Calculated properties

With MACE-MPA-0 (machine-learned potential), we obtain for Sr8SbAs3 (Amm2) a G_VRH of 18.18 GPa, a Young's modulus (Voigt–Reuss–Hill average) of 45.22 GPa, a highest zone-center phonon frequency of the computed cell of 139.7 cm-1, a ΔH_mix relative to Sr2Sb (I4/mmm) and Sr2As (I4/mmm) of 7.340 meV per atom, a ν_H of 0.243 and a polycrystalline longitudinal elastic wave velocity v_l of 3.575 km s⁻¹.
Calculations on Rh4CuAl5 (P-6m2) with MACE-MPA-0 (machine-learned potential) yield a G_VRH of 55.49 GPa, a Young's modulus (Voigt–Reuss–Hill average) of 145.1 GPa, a single-crystal elastic constant C11 of 173.6 GPa, a single-crystal elastic constant C12 of 64.24 GPa, a single-crystal elastic constant C13 of 120.5 GPa and a single-crystal elastic constant C33 of 235.3 GPa.